First-principles data

ωB97M-V//ωB97X-D3(BJ) predicts that the gas-phase electron-impact dissociative ionization NbFCl3 + e⁻ → Cl⁺ + NbFCl2 + 2e⁻ (remark: not checked against measurements) has a thermochemical threshold at 0 K of 16.98 eV.
CCSD(T)//ωB97X-D3(BJ) predicts that the gas-phase dissociative ionization e⁻ + ZnMe → Zn + CH3⁺ + 2 e⁻ (remark: not checked against measurements) has a thermochemical threshold at 0 K of 10.47 eV.